HSE06 predicts that the (110) surface plane of cadmium manganese oxide Cd2Mn3O8 (space group C2/m) (t_film = 5.0 Å) (remark: not the ground state) has a theoretical VBM–CBM gap of 2.5 eV.

r2SCAN gives a carbon substitutional on silicon (site 7 of 10) in SnGe3Si10 (space group R3m) (substitution level 1/30) a unit-cell parameter a of 3.891 Å, a unit-cell edge length c of 67.15 Å, an average of the 4 shortest interatomic distances from the doping site of 2.031 Å and a change in average atomic volume of -2.752 %.

r2SCAN predicts that the (010) surface plane of Hf4CN (space group Cmmm) (t_film = 11.3 Å) has a work function φ of 3.5 eV.

r2SCAN+D3(BJ) gives Sb substituting for Cd in CdZn4SeTe4 (space group Cm) (1 in 5) a theoretical widest band gap in the vicinity of the Fermi level of 0.838 eV and a theoretical energy gap between occupied and unoccupied states of 0.662 eV.

PBEsol predicts that ZnInGeAs3 (space group Cm) has a mean density of states in a window of roughly ±0.4 eV centred on EF of 0.074 states/eV per atom.

rev-vdW-DF2 predicts that a neutral carbon vacancy (site 3 of 3) in TaNbCN (space group P3m1) (48-atom supercell, elemental reference states) (remark: doubtful: it includes the strain energy of another functional's geometry) has a formation enthalpy of 1.3 eV.

N12 predicts that LaPd8In2 intermetallic (space group P-1) (remark: doubtful: it includes the strain energy of another functional's geometry) has an enthalpy of formation of -0.6 eV atom⁻¹.

HSE06 predicts that a neutral carbon vacancy (site 5 of 7) in Si5C7 (space group Pm) (supercell of 24 atoms) has a theoretical energy gap between occupied and unoccupied states of 0.000 eV.